the gas-phase reaction CH3C(CH2)NC(CH3)NCCH2 → CH3C(NH)NCCH2 + CH2CCH2 was studied in optB88-vdW//PBE0-D3(BJ) (remark: not checked against measurements), where its reaction enthalpy ΔrH at T = 298 K equals 134.0 kJ mol⁻¹.
the gas-phase reaction Al(CH3CH(CH3)O)(N(CH3)2)2 → Al(CH3CH(CH2)O)(N(CH3)2) + HN(CH3)2 was studied in CCSD(T)//PBE0-D3(BJ) (remark: not checked against measurements), where its reaction enthalpy ΔrH at T = 298 K equals 176.2 kJ mol⁻¹.
the reaction of TaI5 with SiH2Cl2 to form Ta(SiHCl2)I4 and HI in the gas phase was studied in CCSD(T)//ωB97X-D3(BJ) (remark: not checked against measurements), where its enthalpy change of the reaction at 298 K equals 94.0 kJ mol⁻¹.
Within CCSD(T)//ωB97X-D3(BJ), the exchange reaction RhCl(PF3)2(g) + SiH2Cl2(g) → RhH(PF3)2(g) + SiHCl3(g) (remark: not checked against measurements) is found to have an enthalpy change of the reaction at 298 K of 8.3 kJ mol⁻¹.
the exchange reaction TiBr4(g) + BH3(g) → TiHBr3(g) + BH2Br(g) was studied in PBE0-D3(BJ)//ωB97X-D3(BJ) (remark: not checked against measurements), where its enthalpy change of the reaction at 298 K equals 85.4 kJ mol⁻¹.
the gas-phase reaction SnMe4 + NH3 → SnMe3(NH2) + CH4 was studied in CCSD(T)//PBE0-D3(BJ) (remark: not checked against measurements), where its reaction enthalpy ΔHr at T = 298 K equals -21.3 kJ mol⁻¹.
Within CCSD(T)//ωB97X-D3(BJ), the exchange reaction Ga(CH3)3(g) + AlH3(g) → GaH(CH3)2(g) + AlH2(CH3)(g) (remark: not checked against measurements) is found to have an enthalpy change of the reaction at 298 K of -7.2 kJ mol⁻¹.
Within ωB97M-V//ωB97X-D3(BJ), the oxidative addition reaction CuI + NH3 → CuH(NH2)I in the gas phase (remark: this method missed its lab check on transition metals' reaction enthalpies; a species has a lower, rearranged form; a species is a high-lying triplet, not what would really form) is found to have an enthalpy change of the reaction at 298 K of 223.7 kJ mol⁻¹, a reaction Gibbs energy ΔrG at 100 °C and 1 bar of 263.6 kJ mol⁻¹, a reaction Gibbs energy ΔrG at 200 °C and 1 bar of 274.2 kJ mol⁻¹, a reaction Gibbs energy ΔrG at 300 °C and 1 bar of 284.6 kJ mol⁻¹ and a reaction Gibbs energy ΔrG at 400 °C and 1 bar of 294.7 kJ mol⁻¹.
the gas-phase reaction HCOOH → CO2 + H2 was studied in CCSD(T)//PBE0-D3(BJ) (remark: not checked against measurements), where its reaction enthalpy ΔrH at T = 298 K equals -14.8 kJ mol⁻¹.
Within RPBE//PBE0-D3(BJ), the gas-phase reaction SiI3OC(CH3)(CHC(CH3)(O)) → CH3CCC(CH3)O + SiI3OH (remark: not checked against measurements) is found to have a reaction enthalpy ΔrH at T = 298 K of 86.9 kJ mol⁻¹.
the gas-phase reaction Rh(CH2CHCH2)(CO)2 → Rh(CO)2 + CH2CHCH2 was studied in r2SCAN+rVV10//PBE0-D3(BJ) (remark: not checked against measurements), where its reaction enthalpy ΔrH at T = 298 K equals 314.1 kJ mol⁻¹.
the gas-phase reaction In(NEt2)3 → InH(NEt2)2 + EtN=CHMe was studied in CCSD(T)//PBE0-D3(BJ) (remark: not checked against measurements), where its reaction enthalpy ΔHr at T = 298 K equals 76.6 kJ mol⁻¹.
the gas-phase reaction Fe(hfac)2 + H2O → Fe(OH)(hfac) + Hhfac (hfac: hexafluoroacetylacetonato) was studied in ωB97M(2)//PBE0-D3(BJ) (remark: not checked against measurements), where its reaction enthalpy ΔHr at T = 298 K equals 119.6 kJ mol⁻¹.
Within ωB97M-V//PBE0-D3(BJ), the gas-phase reaction Sn(dmamp)2 + NH3 → Sn(NH2)(dmamp) + Hdmamp (dmamp: 1-dimethylamino-2-methyl-2-propoxo) (remark: not checked against measurements) is found to have a reaction enthalpy ΔHr at T = 298 K of 85.2 kJ mol⁻¹, a ΔG_rxn at 298 K and 1 bar of 67 kJ mol⁻¹, a ΔG_rxn at 500 K and 1 bar of 54 kJ mol⁻¹ and a ΔG_rxn at 700 K and 1 bar of 39 kJ mol⁻¹.
the gas-phase reaction SiH3Cl + H2O → SiH2Cl(OH) + H2 was studied in CCSD(T)//PBE0-D3(BJ), where its reaction enthalpy ΔHr at T = 298 K equals -90.4 kJ mol⁻¹.
the gas-phase reaction SiCl3OH → SiCl2O + HCl was studied in rev-vdW-DF2//PBE0-D3(BJ) (remark: not checked against measurements), where its reaction enthalpy ΔrH at T = 298 K equals 253.8 kJ mol⁻¹.